Computed values

trigonal MgBeZn₄S₆ (P3m1, trigonal), at the lattice parameters of MgBeZn₄Se₆
functional: revM06
calculated smallest direct gap: 4.489 eV

FePt4 (I4/m)
functional: PBEsol+SOC
density of states within about 0.2 eV of the Fermi level: 1.227 states/eV per atom
largest spin moment on one atom: 3.072 μB
largest orbital moment on one atom, in size: 0.038 μB

tetragonal LaMgSi (I4₁md, tetragonal)
functional: DFT-r2SCAN
remark: without LO-TO splitting
highest zone-center phonon frequency: 369 cm⁻¹

hexagonal ZrAuAl (P6₃mc, hexagonal)
functional: DFT-HSE06
lowest optical phonon at the zone centre (negative if imaginary): 89.91 cm⁻¹

orthorhombic Sn₃ZnO₄ (Amm2, orthorhombic)
functional: rVV10
remark: without LO-TO splitting
highest zone-center phonon frequency: 482 cm⁻¹

cubic MnNi₇ (Fm3̄m, cubic)
functional: DFT (LDA)
density of states within about 0.2 eV of the Fermi level: 1.439 states/eV per atom
spin polarisation near the Fermi level: -46.65 %
largest spin moment on one atom: 3.038 μB

cubic MgAu₃B (Pm3̄m, cubic)
functional: DFT-r2SCAN
formation energy: 0.02 eV per atom

rhombohedral CsNaLiSb (R3m, rhombohedral)
functional: DFT (LDA)
remark: doubtful: the gap is so narrow that the bands may be inverted
hole mass (harmonic mean over directions): 0.517 m_e